Computed values

## orthorhombic MnPd4B in Cmmm, No. 65
DFT-r2SCAN results
largest site-resolved magnetic moment: 4.35 μB
magnetization: 0.00 T
abs((N_↑ − N_↓)/(N_↑ + N_↓)) at E_F: 0.00 %
lowest energy among non-FM spin configurations, referenced to FM: -14 meV per magnetic atom

## rhombohedral Cr2CAs in R-3m, No. 166
DFT-r2SCAN results
mean atomic volume: 12.1 Å³/atom

## trigonal YInHfTe5 in P-3, No. 147
r2SCAN+rVV10 results
E_form: -0.97 eV/atom

## monoclinic AuCrF7 in P21, No. 4
r2SCAN+U+rVV10 results
mean atomic volume: 13.6 Å³/atom